Q: What does DFT (PBEsol) give for tetragonal intermetallic RuFe₂Ni in P4/mmm, #123 (remark: without LO-TO splitting)?
A: The top zone-centre optical mode is 245 cm-1.

Q: What does DFT (PBEsol) give for orthorhombic calcium iodide CaI₂ in Pnnm, #58 (remark: without LO-TO splitting)?
A: The top zone-centre optical mode is 194 cm-1.

Q: What does SevenNet-l3i5 (machine-learned potential) give for tetragonal ordered RuGe₀.₅Si₀.₅ in P4/mmm, #123 (remark: without LO-TO splitting)?
A: The top zone-centre optical mode is 255 cm-1.

Task: estimate the Stillinger-Weber (force field) result for trigonal ordered Cd₀.₅Hg₀.₅S₀.₅Te₀.₅ in P3m1, #156 (remark: without LO-TO splitting).
Answer: top zone-centre optical mode 328 cm-1